Simulation summary

Formula, Symmetry, Method, Static relative permittivity
Ag3BiTe3, R-3, r²SCAN and r²SCAN+rVV10, 66.2